{"formula": "O-substituted BP (F-43m, 1.56% O occupancy on the P site, 6.7×10²⁰ cm⁻³)", "case": "periodic array of neutral dopants, at the undoped r2SCAN lattice, site symmetry 3m, no spin-orbit coupling", "xc": "r2SCAN", "remark": "not checked against measurements", "magnetic moment per dopant [μB]": 1, "magnetic moment on O [μB]": 0.04, "magnetic moment on O's neighbors [μB]": 0.32}
{"formula": "single Rh adatom on Rh(111) at an S coverage of 0.25 ML", "xc": "r²SCAN+rVV10", "remark": "not checked against measurements; the program warned about an electronic state; the slab's magnetism may be an artefact; the added element's arrangement is assumed", "hopping diffusion barrier in the easiest direction [eV]": 0.546}
{"formula": "gaseous Mn(EtCp)(OH)", "case": "name: (ethylcyclopentadienyl)(hydroxo)manganese", "xc": "binary-encounter-Bethe (BEB) theory on Hartree-Fock orbitals with an ωB97M-V threshold", "remark": "not checked against measurements; its ionization threshold is unsure", "peak total electron-impact ionization cross section [Å²]": 20.4, "electron energy at the peak of the ionization cross section [eV]": 80}
{"formula": "alpha-quartz silica", "case": "substitutional phosphorus on the silicon site neighboring substitutional magnesium on the silicon site (P_Si–Mg_Si), net spin 1 μB at charge 0 and 0 μB at charge -1", "xc": "HSE06", "remark": "such energies were too low in their lab check", "vertical emission energy if radiative (electron capture at charge 0) [eV]": 4.24, "vertical photoionization energy (electron release from charge -1) [eV]": 6.50, "vertical emission energy if radiative (hole capture at charge -1) [eV]": 1.32, "vertical photoionization energy (hole release from charge 0) [eV]": 3.59}
{"formula": "centrosymmetric tetragonal P42/nmc ZrO2 with Se on 3.12% of the anion positions", "case": "stress-free, Zr32O62Se2 cell", "xc": "PBEsol", "remark": "the same calculation in r2SCAN+rVV10 missed its lab check; the tetragonal cell is distorted, and is tetragonal only on average", "energy relative to the polar Pca21 phase [meV per formula unit]": 21.8}
{"formula": "In-Zn-O in the amorphous phase (In:Zn at. ratio 2:1)", "case": "O atom (bonded to 3 In and 1 Zn; 2.96 Å from the defect) at interstitial H (charge -1; as H on metal; nearest metals Zn at 1.6 Å, Zn at 2.4 Å, In at 2.7 Å, In at 3.3 Å and In at 3.4 Å)", "xc": "HSE06 on r²SCAN geometries", "remark": "such values missed their lab check; a learned potential made the glass; usually not the lowest form at this charge", "quadrupole coupling C_Q of ¹⁷O [MHz]": 0.67}
{"formula": "the aqueous cleavage of the Si-N bond of SiF2-NH in the ring SiF2NH(SiH2NH) (a cluster model of silicon nitride) by water", "case": "3 further explicit waters, in pure water, associative path", "xc": "ωB97M-V/SMD//B3LYP-D4", "remark": "this method missed its lab check", "electronic energy of the reactant complex relative to the separated reactants [kJ/mol]": -19.6, "electronic energy of the first transition state relative to the separated reactants (Si-O forms) [kJ/mol]": -20.1, "electronic energy of the first intermediate relative to the separated reactants (adduct) [kJ/mol]": -25.6, "electronic energy of the second transition state relative to the separated reactants (3 H transfers) [kJ/mol]": -16.0, "electronic energy of the second intermediate relative to the separated reactants (adduct) [kJ/mol]": -125.5, "electronic energy of the third transition state relative to the separated reactants (Si-N breaks) [kJ/mol]": -121.3}
{"formula": "amorphous In-Ga oxide (In:Ga = 1:2)", "case": "Ga atom (neighbours O at 1.84, 1.86, 1.88 and 1.91 Å; nearest metal In at 2.94 Å; 2.38 Å from the defect) at interstitial H (charge +1; as a hydroxyl; nearest metals Ga at 2.4 Å, Ga at 2.5 Å, In at 2.5 Å, Ga at 2.6 Å and In at 2.8 Å)", "xc": "r2SCAN", "remark": "such values missed their lab check; a learned potential made the glass", "quadrupole coupling C_Q of ⁷¹Ga [MHz]": 27.5, "field-gradient asymmetry η": 0.40}
{"formula": "reaction Al(C2H5)(CH3)* → Al(CH3)* + C2H5* on Al-terminated D0₂₃-ZrAl3(110)", "xc": "rev-vdW-DF2", "Al-C distance in the transition state (breaking bond) [Å]": 2.54, "magnitude of the transition state's imaginary frequency (rigid slab) [cm-1]": 67, "net Bader charge on the adsorbate in the transition state [e]": -0.65, "zero-point correction to the forward barrier [eV]": -0.01}
{"formula": "rutile GeO2", "sg": "P42/mnm", "case": "Au migration by the interstitial mechanism, path: the lowest for long-range travel along one line, charge +3", "xc": "HSE06", "remark": "not checked against measurements", "migration barrier [eV]": 0.94, "migration volume (positive if pressure raises the barrier) [Å³]": 3.5, "slope of the migration barrier with tensile biaxial strain in the (001) plane [meV/%]": -379, "slope of the migration barrier with tensile strain under uniaxial stress along [100] [meV/%]": -104}
{"formula": "In-Zn-O in the amorphous phase (In:Zn at. ratio 1:5)", "case": "O atom (neighbours Zn at 1.97 Å (which has 4 O), Zn at 1.98 Å (4 O), Zn at 1.99 Å (4 O), In at 2.10 Å (5 O); 3.58 Å from the defect) at an O vacancy (charge +2; the missing O was bonded to 1 In and 2 Zn; nearest metals In at 2.1 Å, Zn at 2.3 Å, Zn at 2.4 Å, Zn at 3.1 Å and Zn at 3.1 Å)", "xc": "r²SCAN with a full core hole", "remark": "such values missed their lab check; a learned potential made the glass", "shift of the onset of the O K-edge absorption (relative to the same atom without the defect) [eV]": -0.19, "shift of the centroid of the O K-edge absorption (relative to the same atom without the defect) [eV]": 0.01}
{"formula": "gas-phase dissociative electron attachment e⁻ + NbCl4(NHtBu) → NbCl3(NHtBu)⁻ + Cl", "xc": "r²SCAN-D4//ωB97X-D3(BJ)", "remark": "not checked against measurements", "thermochemical threshold energy at 0 K [eV]": 1.57}
{"formula": "Hf at the coincidence interface of Cu(111) with Si-terminated 3C-SiC(111)", "case": "one solute atom per 0.72 nm², matched at 13:9 surface cells, rotated by 13.9°, SiC strained by -1.4% and -1.4%", "xc": "PBEsol", "remark": "not checked against measurements; an idealized interface, with no sites tried inside the SiC", "segregation energy from a substitutional site in bulk Cu (negative if bound) (most stable site) [eV]": -0.88}
{"formula": "oxygen vacancy (V_O) in the vicinity of the HfO2/Ge(001) interface", "case": "0.4 Å into the amorphous HfO2 from interface 1, the upper (001) face of Ge against HfO2, at a site bonded to 2 Ge + 1 Hf", "xc": "TASK", "remark": "one site in one model; one charge is only metastable; includes a wider rearrangement of the stack; the carrier is trapped on other atoms nearby; the same calculation in HSE06 missed its lab check", "transition level above valence band of Ge (+1/0) [eV]": -0.56}
{"formula": "Ti substituting for Ru at the Σ5 (210)[001] symmetric tilt grain boundary in CsCl-type RuAl", "case": "2.51 solute atoms per nm²", "xc": "r2SCAN", "remark": "the solute changed the boundary's structure", "shortest Ti-Ru distance [Å]": 2.55, "shortest Ti-Al distance [Å]": 2.77, "shortest Ti-Ti distance [Å]": 2.98, "expansion normal to the boundary, relative to the clean one [Å]": 0.01}
{"formula": "cubic Al4Sb3As", "sg": "No. 215", "case": "substitutional tin on the antimony site (Sn_Sb), an ordered alloy", "xc": "HSE06", "remark": "spin-orbit coupling matters here, and is left out; not converged with the cell's size; not checked against measurements", "transition level above valence band (0/-1) [eV]": 0.36, "transition level below conduction band (0/-1) [eV]": 1.06}